SG4 predicts that hexagonal PdSrO₃ (P6₃22, #182) has an elastic Debye temperature θ_D of 376.4 K. PBEsol predicts that tetragonal Ca₂TeH₂ (I4/mmm, #139) has an elastic Debye temperature θ_D of 349.0 K. SevenNet-l3i5 (machine-learned potential) predicts that orthorhombic Ir₃Cu (Cmmm, #65) has an elastic Debye temperature θ_D of 306.4 K. HSE06 predicts that KGe2H3O5 (P1) has an elastic Debye temperature θ_D of 305.2 K. r2SCAN predicts that tetragonal AlInPAs (P4̄m2, #115) has an elastic Debye temperature θ_D of 346.9 K. PBEsol gives AgPN2 (I-42d) an elastic Debye temperature θ_D of 546.5 K. HSE06 predicts that tetragonal Zn₂ZrY (P4/mmm, #123) has an elastic Debye temperature θ_D of 325.8 K. PBEsol gives monoclinic VMg₅O₆ (C2/m, #12) an elastic Debye temperature θ_D of 855.1 K. PBEsol gives Ba2ZnO2I2 (C2/m) an elastic Debye temperature θ_D of 192.9 K. PBEsol predicts that orthorhombic InSc₂Li (Cmcm, #63) has an elastic Debye temperature θ_D of 333.8 K. PBEsol predicts that monoclinic Sn₂WZrS₈ (C2/m, #12) has an elastic Debye temperature θ_D of 254.4 K. PET-MAD-S 1.6 (machine-learned potential) gives hexagonal In₃PdCu₂Y₃ (P6̄2m, #189) (remark: doubtful: it relaxed to a cell whose proportions differ from the given one's by over 8%) an elastic Debye temperature θ_D of 255.1 K. HSE06 gives tetragonal ZnRu₂V (P4/mmm, #123) an elastic Debye temperature θ_D of 453.2 K. PBEsol predicts that monoclinic NaCsGe₂H₆ (Pm, #6) has an elastic Debye temperature θ_D of 166.8 K. PBEsol predicts that tetragonal Ga₂AgZr (P4/mmm, #123) has an elastic Debye temperature θ_D of 341.1 K. PET-OMat-S (machine-learned potential) predicts that B4N3P (Pm) has an elastic Debye temperature θ_D of 1440 K.